{"compound": "Cu₂Ga₂Sn", "space_group": "P3̄m1, #164", "method": "DFT-LDA", "formation energy from the elements [eV per atom]": 0.0}
{"compound": "KF₅", "space_group": "I4₁/amd, #141", "method": "r2SCAN+D3(BJ)", "remark": "doubtful: it includes the strain energy of another functional's geometry", "formation energy from the elements [eV per atom]": -1.0}
{"compound": "InGa₂NAs₂", "space_group": "P3m1, #156", "method": "DFT-LDA", "remark": "doubtful: it includes the strain energy of another functional's geometry", "formation energy from the elements [eV per atom]": -0.1}
{"compound": "Hf₂CoNiSi₂Ge₂", "space_group": "P1, #1", "system": "P1-type order, 50% pairs of dissimilar atoms", "method": "DFT (PBEsol)", "formation energy from the elements [eV per atom]": -0.6}